Computed values

Crystal	Space group	Case	Method	Remark	Result
(111) face of copper bearing a layer of surface-bound Me-amd	-	1.41 nm² cell, Me-amd: N,N'-dimethylacetamidinate	RPBE//rev-vdW-DF2	not checked against measurements	adsorbate formation energy, averaged over all adsorbates at 0.7/nm², with respect to CH4(g), NH3(g) and H2(g) 5.73 eV; adsorbate formation energy, averaged over all adsorbates at 1.4/nm², with respect to CH4(g), NH3(g) and H2(g) 5.88 eV; adsorbate formation energy, averaged over all adsorbates at 2.1/nm², with respect to CH4(g), NH3(g) and H2(g) 5.90 eV; adsorbate formation energy, averaged over all adsorbates at 2.8/nm², with respect to CH4(g), NH3(g) and H2(g) 6.01 eV; adsorbate formation energy, averaged over all adsorbates at 3.5/nm², with respect to CH4(g), NH3(g) and H2(g) 6.37 eV; adsorbate formation energy, averaged over all adsorbates at 4.3/nm², with respect to CH4(g), NH3(g) and H2(g) 7.18 eV
bare molybdenum(110)	-	reaction MoO2Cl2 → MoOCl2* + O* at a full inhibitor layer of butanoic acid (bound by nPrCOOH → C4H7O* + O* + ½ H2; 3.9 per nm²), in-plane cell area 1.54 nm²	rev-vdW-DF2//r²SCAN+rVV10	not checked against measurements; the inhibitors move aside, over an unknown barrier	reaction energy from the separated reactants to the adsorbed products -1.91 eV
MgO	Fm-3m	C on O's site, charge +2, spin 1, about C2v symmetry, nucleus: O with 6 Mg at 2.09 to 2.16 Å, 2.78 Å from the atom with the most spin, mean of 4 alike	PBEsol on HSE06 geometries	this charge is never the stable one	isotropic ¹⁷O hyperfine constant A_iso -1.81 MHz; uniaxial hyperfine constant b of the oxygen-17 nucleus (A∥ = a + 2b) -2.67 MHz; ∫(ρ↑ − ρ↓) dV over the atom's Voronoi cell 0.032 electrons
transition state for diffusion of H into the Ni-terminated δ-Ni2Si(100) surface	-	axes b < a < c, 1.9 H atoms/nm², between its most stable site up to 2.15 Å deep and that 2.15 to 4.3 Å deep	rev-vdW-DF2	-	largest host-lattice atomic displacement u_max 0.38 Å; host-lattice strain energy 0.35 eV
oxygen vacancy near the interface of nitridation-treated SiO2 on the polar surfaces of 4H-SiC	-	0.6 Å into the amorphous SiO2 from interface 2, the C face, (000-1), of 4H-SiC against nitrided SiO2, at a site bonded to 1 C + 1 Si	HISS	one site in one model; the same calculation in HSE06 missed its lab check	effective correlation energy U_eff at charge state -1 -1.34 eV
free pair of neutral zinc and iodine atoms	-	lowest state found, a positive value means I is the positive end of the dipole	scalar-relativistic r²SCAN	-	net electric dipole at a pair distance of 0.3 Å -1.53 D; net electric dipole at a pair distance of 0.35 Å -0.02 D; net electric dipole at a pair distance of 0.4 Å -1.42 D; net electric dipole at a pair distance of 0.45 Å 0.42 D; net electric dipole at a pair distance of 0.5 Å -0.62 D; net electric dipole at a pair distance of 0.6 Å -3.03 D
amorphous In-Ga-Zn oxide (In:Ga:Zn = 5:1:6)	-	O atom (of a hydroxyl; neighbours Zn at 2.10 Å (which has 4 O), In at 2.25 Å (6 O), In at 2.32 Å (6 O); H at 0.973 Å; 0.97 Å from the defect) at interstitial H (charge +1; as a hydroxyl; nearest metals Zn at 2.3 Å, Zn at 2.5 Å, In at 2.5 Å, In at 2.7 Å and In at 2.9 Å)	HSE06 ΔSCF on r²SCAN geometries	a learned potential made the glass; without the cell's charged background, about 0.2 eV higher per unit of positive charge	O 1s core-level binding energy shift relative to the O average in the defect-free film 1.62 eV
oxygen-deficient ferroelectric o-phase HfO2 (Pca2_1), uncompensated, O-site vacancy fraction 1.56%	-	(111) film at +2% biaxial strain, Hf32O63 cell, uniform polarization reversal with the polar and spacer layers swapping roles	PBEsol	not checked against measurements	energy of the switched state referenced to the as-built state, dopants staying on the same sites 8.3 meV per formula unit; Ps = ΔP/2 along the c axis 49.8 μC/cm²